{"compound": "pseudomorphic Ag on monolayer WSe2", "method": "rev-vdW-DF2", "remark": "the same calculation in r2SCAN+rVV10 missed its lab check on wetting", "energy per atom to add monolayer 1 from the unstrained bulk metal (negative if it wets) [eV]": 1.00, "energy per atom to add monolayer 2 from the unstrained bulk metal [eV]": 0.23, "energy per atom to add monolayer 3 from the unstrained bulk metal [eV]": 0.05, "change in surface energy from the first monolayer, against the bulk metal [J/m²]": 1.69, "binding energy per atom of the first monolayer against free atoms (positive if bound) [eV]": 1.77}
{"compound": "Mo(110) slab with a p(2×1) array of O adatoms in threefold-coordinated hollows (½ monolayer)", "system": "C atom (in C11H13Hf; bonded to 3 H and Hf) of reacted HfCp2Me2 (split into C11H13Hf (on O) and CH3 (on Mo)), at a coverage of 0.89/nm²", "method": "r2SCAN+rVV10", "remark": "other products may be lower", "shortest bond length C-H [Å]": 1.09, "longest bond length C-H [Å]": 1.11, "bond length C-Hf [Å]": 2.29, "height above the adsorbate-free surface's top heavy atom [Å]": 2.0}
{"compound": "RbAu5", "space_group": "P6/mmm", "system": "r2SCAN structure", "method": "HSE06 + Boltzmann transport with a constant mean free path", "remark": "the same calculation in r2SCAN missed its lab check; a component's sign depends on the scattering that is assumed", "ordinary weak-field Hall coefficient at 295 K (negative if electron-like) (field along a) [×10⁻¹⁰ m³/C]": -1.14, "ordinary weak-field Hall coefficient at 295 K (negative if electron-like) (field along c) [×10⁻¹⁰ m³/C]": -3.65, "ordinary weak-field Hall coefficient at 295 K (negative if electron-like) (averaged over directions) [×10⁻¹⁰ m³/C]": -1.97}
{"compound": "single Al adatom at an A step (with a square microfacet) of Ru(0001)", "method": "transition-state theory on RPBE with PBEsol's prefactor", "remark": "the same calculation in r2SCAN+rVV10 missed its lab check on barriers", "rate per path of hopping along the step's foot (25 °C) [s⁻¹]": 160, "rate per path of hopping along the step's foot (100 °C) [s⁻¹]": 22000, "rate per path of hopping along the step's foot (250 °C) [s⁻¹]": 5.8e+06, "rate per path of hopping along the step's foot (400 °C) [s⁻¹]": 1.3e+08}
{"compound": "LaF3(0001) facet", "system": "reaction La(CH3)* + F* + Al(CH3)3(g) → La(CH3)2* + AlF(CH3)2(g) at a top La atom (originally bonded to 9 F), lateral cell area of 1.33 nm²", "method": "ωB97M-V//r2SCAN+rVV10", "remark": "not checked against measurements", "reaction energy of the ligand's uptake [eV]": 0.88}
{"compound": "MoOCl adsorbed on Si-terminated hexagonal MoSi2(10-11)", "method": "r2SCAN+rVV10//rev-vdW-DF2", "remark": "the same calculation in rev-vdW-DF2 missed its lab check on binding energies", "harmonic free energy of adsorption at 10 Pa (200 °C) [eV]": -3.81, "harmonic free energy of adsorption at 10 Pa (300 °C) [eV]": -3.50, "harmonic free energy of adsorption at 10 Pa (400 °C) [eV]": -3.20}
{"compound": "anatase-phase TiO2 with 2 Nd substituted for Ti and 1 O atom removed in a cell of 16 formula units", "system": "lowest-energy configuration in the search, zero-stress geometry, symmetry P1, a ≤ b along the parent anatase axes, single-domain crystal at constant strain, 0 K", "method": "DFT (LDA)", "remark": "the same calculation in r2SCAN+rVV10 missed its lab check; a very soft mode makes the permittivity uncertain along one axis; functionals disagree over twofold along one direction; the cell is polar, so this may be a frozen ferroelectric's response", "mean static permittivity": 59.8, "static permittivity along a": 31.8, "static permittivity along b": 125, "static permittivity along c": 22.2}
{"compound": "alpha-quartz silicon dioxide", "space_group": "P3221", "system": "fluorine-vacancy pair (FO–VSi), charge -2, spin 1/2, about C1 symmetry, nucleus: O with 2 Si at 1.61 to 1.81 Å, part of the defect, 3.88 Å from the atom with the most spin", "method": "hybrid DFT (HSE06)", "remark": "HSE06, which gave the structure, may spread the hole too far", "isotropic ¹⁷O hyperfine coupling a [MHz]": 0.07, "axial ¹⁷O hyperfine coupling b (A∥ = a + 2b) [MHz]": -0.14, "quadrupole coupling eQVzz/h of ¹⁷O [MHz]": -4.15, "field-gradient asymmetry η": 0.41, "net spin on the atom (in its Voronoi cell) [electrons]": 0.000}
{"compound": "free-standing (211) slab of antipolar orthorhombic (Pbca) ZrO2 with 4 cation layers", "system": "clean slab, indexed to a 10.1 × 5.3 × 5.1 Å bulk cell", "method": "r2SCAN+rVV10", "remark": "not checked against measurements", "spacing between cation layers 1 and 2 (counted from the surface, mean of both faces) [Å]": 2.969, "spacing between cation layers 2 and 3 (counted from the surface, mean of both faces) [Å]": 2.967}
{"compound": "In-Ga-Zn oxide (amorphous, 4:2:3 metal atomic ratio)", "system": "Zn atom (bonded to 4 O; 3.03 Å from the defect) at an O vacancy holding one H (charge +1; as H on metal; the missing O was bonded to 1 In, 1 Ga and 1 Zn; nearest metals Ga at 1.9 Å, Zn at 2.3 Å, In at 2.6 Å, Zn at 3.0 Å and In at 3.5 Å)", "method": "DFT (r2SCAN)", "remark": "not checked against measurements; a learned potential made the glass; without the cell's charged background, about 0.2 eV higher per unit of positive charge; with the core hole its sign may differ", "initial-state Zn 1s binding-energy shift (relative to its element's mean in the defect-free film) [eV]": 0.57, "initial-state Zn 1s binding-energy shift (relative to the same atom without the defect) [eV]": 0.19}
{"compound": "Al-doped antipolar orthorhombic Pbca HfO2 with 6.25% Al on the cation sites and 1.56% charge-compensating O vacancies on the O sites", "system": "Hf30Al2O63 SQS supercell, one configuration, matched to the polar phase's (001) plane at +3% biaxial strain, own lowest-energy orientation", "method": "DFT (r2SCAN)", "remark": "not checked against measurements", "energy relative to the monoclinic film [meV per formula unit]": 127.0}
{"compound": "In-Ga-Zn oxide (amorphous, 2:2:1 metal atomic ratio)", "system": "O atom (bonded to 2 In and 1 Ga; 3.89 Å from the defect) at interstitial H (charge +1; as a hydroxyl; nearest metals Ga at 2.3 Å, Ga at 2.4 Å, Ga at 2.6 Å, Zn at 2.7 Å and In at 2.7 Å)", "method": "HSE06 on r2SCAN geometries", "remark": "such values missed their lab check; a learned potential made the glass", "quadrupole coupling C_Q of ¹⁷O [MHz]": 5.08}